crystal & space group & functional & remark & result \\
\hline
YZrAl6 & P-6m2 & PET-OMat-S (machine-learned potential) & - & elastic constant C44 68.60 GPa; Poisson's ratio (Hill average) 0.267; longitudinal speed of sound in a polycrystal 6.097 km/s; transverse speed of sound in a polycrystal 3.440 km/s; elastic Debye temperature 431.5 K \\
CdIn$_2$SnO$_6$ & R$\bar{3}$ & PET-MAD-S 1.6 (machine-learned potential) & - & elastic constant C44 49.56 GPa; Poisson's ratio (Hill average) 0.313; longitudinal speed of sound in a polycrystal 5.678 km/s; transverse speed of sound in a polycrystal 2.961 km/s; elastic Debye temperature 415.3 K \\
MgHgSn$_2$P$_4$ & I$\bar{4}$ & MACE-MPA-0 (machine-learned potential) & - & elastic constant C44 25.04 GPa; highest zone-centre vibration of the computed cell 346.2 cm⁻¹; Poisson's ratio (Hill average) 0.364; longitudinal speed of sound in a polycrystal 4.413 km/s; transverse speed of sound in a polycrystal 2.041 km/s; elastic Debye temperature 232.3 K \\
Ag$_2$CoAl$_3$ & P4/mmm & PET-OMat-S (machine-learned potential) & - & elastic constant C44 26.29 GPa; Poisson's ratio (Hill average) 0.379; longitudinal speed of sound in a polycrystal 4.593 km/s; transverse speed of sound in a polycrystal 2.031 km/s; elastic Debye temperature 276.6 K \\
Zr$_4$TiNbN$_6$ & P3m1 & SevenNet-0 (machine-learned potential) & - & elastic constant C44 127.8 GPa; Poisson's ratio (Hill average) 0.344; longitudinal speed of sound in a polycrystal 7.407 km/s; transverse speed of sound in a polycrystal 3.610 km/s; elastic Debye temperature 532.6 K \\
HfSn$_4$S$_3$Se$_7$ & P3m1 & PET-OMat-S+D3(BJ) (machine-learned potential) & - & elastic constant C44 10.00 GPa; Poisson's ratio (Hill average) 0.257 \\
VFe$_2$ZnN & P4/mmm & MACE-MPA-0 (machine-learned potential) & not the ground state & elastic constant C44 50.04 GPa; Poisson's ratio (Hill average) 0.318; longitudinal speed of sound in a polycrystal 6.293 km/s; transverse speed of sound in a polycrystal 3.253 km/s; elastic Debye temperature 484.2 K \\
Y$_3$CuIn$_2$Al$_3$ & P$\bar{6}$2m & PET-OMAD-S (machine-learned potential) & - & elastic constant C44 67.66 GPa; Poisson's ratio (Hill average) 0.257; longitudinal speed of sound in a polycrystal 4.820 km/s; transverse speed of sound in a polycrystal 2.758 km/s; elastic Debye temperature 330.1 K \\